{"formula": "the reaction cyclo[CCCCHCHCH]* → CCHCHCHCC* on Al-terminated Al3Ti(110)", "xc": "harmonic transition-state theory on RPBE//rev-vdW-DF2", "remark": "the saddle has no imaginary mode on a rigid slab", "log10 of the forward rate constant in s⁻¹ (200 °C)": -0.8, "log10 of the forward rate constant in s⁻¹ (300 °C)": 1.6, "log10 of the forward rate constant in s⁻¹ (400 °C)": 3.3, "log10 of the backward rate constant in s⁻¹ (300 °C)": 9.2}
{"formula": "sapphire (Al2O3)", "case": "Si_Al defect, charge 0, spin 1/2, about C3 symmetry, nucleus: Si with 3 O at 1.73 Å, part of the defect and with the most spin", "xc": "DD-PBE0 on HSE06 geometries", "remark": "this charge is never the stable one", "net spin on the atom (in its Voronoi cell) [electrons]": 0.519}
{"formula": "Ir(CH3C(O)CC(CH3)O)(CO)2(ads) → Ir(CO)2(ads) + CH3C(O)CC(CH3)O(ads) on Ir(111)", "xc": "optB88-vdW//rev-vdW-DF2", "remark": "the same calculation in rev-vdW-DF2 missed its lab check", "activation barrier from the adsorbed reactant [eV]": 0.34}
{"formula": "polar orthorhombic (Pca21) Hf0.5Zr0.5O2 with Si on 6.25% of the cation sites", "case": "(001) film at -2% biaxial strain, one quasi-random Hf15Zr15Si2O64 cell, uniform polarization reversal with oxygen crossing the cation planes, through Pbcm", "xc": "r2SCAN+rVV10", "mean travel of the anions relative to the cations [Å]": 0.806, "effective charge of an anion over its travel [e]": -2.00}
{"formula": "gas-phase ligand exchange CuCl + SiH3N(CH3)2 → Cu(N(CH3)2) + SiH3Cl", "xc": "CCSD(T)//ωB97X-D3(BJ)", "remark": "not checked against measurements", "reaction enthalpy at 298 K [kJ/mol]": 100.9}
{"formula": "[Ti(C6H6NO6)(OH)(H2O)] in water", "case": "octahedral, singlet, ligand bound by 1 amine N and 3 carboxyl O; ligand, in any protonation state: nitrilotriacetate", "xc": "B3LYP-D4/C-PCM with 12 explicit outer waters", "mean bond length from Ti to the ligand's carboxyl O [Å]": 1.959, "mean bond length from Ti to the ligand's amine N [Å]": 2.356, "mean bond length from Ti to hydroxide [Å]": 1.749, "mean bond length from Ti to water [Å]": 2.025, "number of hydrogen bonds donated to the outer waters": 3, "number of hydrogen bonds accepted from the outer waters": 5}
{"formula": "Pt", "sg": "Fm-3m", "case": "free-standing 3.05 nm thick (110) film, 22 atomic layers", "xc": "GGA-PBEsol", "density of states at the Fermi level [states/(eV atom)]": 2.05}
{"formula": "t-Hf0.5Zr0.5O2 (P42/nmc)", "case": "coherent with the (011) plane of the polar phase at -2% biaxial strain, in its own most stable orientation, one SQS supercell (Hf16Zr16O64)", "xc": "r²SCAN", "remark": "the same calculation in r2SCAN+rVV10 missed its lab check; the tetragonal cell is distorted, and is tetragonal only on average; functionals disagree widely", "mean static permittivity (at fixed strain)": 24.3, "static permittivity normal to the film (at fixed strain, with its fourfold axis in the film's plane)": 25.2, "lowest principal static permittivity (at fixed strain)": 19.4, "middle principal static permittivity (at fixed strain)": 25.2, "highest principal static permittivity (at fixed strain)": 28.3}
{"formula": "dissociation of adsorbed CH3CC into adsorbed CH2CC and H on Ni(111)", "xc": "optB88-vdW//rev-vdW-DF2", "remark": "the same calculation in rev-vdW-DF2 missed its lab check", "activation barrier from the adsorbed reactant [eV]": 0.87}
{"formula": "HCl on the clean bixbyite Y2O3(111) surface", "case": "adsorbed as the whole molecule, 0.52 per square nanometre", "xc": "r2SCAN+rVV10", "remark": "at best metastable, as a reacted form is lower in r2SCAN+rVV10", "deformation energy of the surface [eV]": 0.02, "deformation energy of the adsorbate [eV]": 0.00, "interaction energy of the deformed adsorbate and surface [eV]": -0.46, "nonlocal dispersion term of the adsorption energy [eV]": -0.14, "zero-point energy change on adsorption [eV]": 0.04, "highest harmonic wavenumber of the adsorbate [cm-1]": 2889}
{"formula": "diamond-cubic Ge", "sg": "Fd-3m", "case": "interstitial Li", "xc": "r2SCAN with HSE06 band edges + a hydrogenic model with r2SCAN's band mass", "remark": "an unsure finite-size correction; a lower state may be missing; spin-orbit coupling matters here, and is left out; too shallow, from the light mass at Γ; this method missed its lab check", "transition level above valence band (+1/0) [eV]": 0.76, "transition level below conduction band (+1/0) [eV]": 0.00, "experiment": "Ge (Fd-3m): defect level below the conduction band 0.0093 eV (for Li, donor, interstitial, dilute limit)"}
{"formula": "gaseous Ti(NMe2)4(py)", "case": "py: pyridine", "xc": "PBE0-D3(BJ)", "shortest Ti-N distance (centre to ligand) [Å]": 1.912, "longest Ti-N distance (centre to ligand) [Å]": 2.449, "intrinsic atomic orbital charge on the central Ti [e]": 1.33, "Bader charge on the central Ti [e]": 2.15}